- N on Si's site with added H near the interface of pseudomorphic Si0.75Ge0.25 on Si(001), depth in Si₀.₇₅Ge₀.₂₅ = 3.1 Å, relative to interface 1: r2SCAN meta-GGA (remark: one site in one model; not checked against measurements) binding energy of H referenced to interstitial H (8.3 Å into Si₀.₇₅Ge₀.₂₅), Fermi energy at the VBM of Si₀.₇₅Ge₀.₂₅, positive = bound 1.91 eV, H binding energy, interstitial reference 8.3 Å into the Si₀.₇₅Ge₀.₂₅ (positive = bound), EF at the Si₀.₇₅Ge₀.₂₅ midgap 2.13 eV, binding energy (bound if positive) versus interstitial H at a depth of 8.3 Å in Si₀.₇₅Ge₀.₂₅, Fermi energy at the CBM of Si₀.₇₅Ge₀.₂₅ 1.65 eV